Simulation summary

SnSi₇ [P2₁/m], tin-site aluminum, 1 out of 8 | HISS | DOS within ~0.4 eV of E_F 0.084 states/eV per atom
MgHfRhGa [F-43m], neutral Hf vacancy, 32-atom cell | HSE06 | DOS within ~0.4 eV of E_F 0.414 states/eV per atom
Cu (copper) [C2/m] | r²SCAN | DOS within ~0.4 eV of E_F 0.273 states/eV per atom
WNi₆Ga [P4/mmm] | LDA | DOS within ~0.4 eV of E_F 0.739 states/eV per atom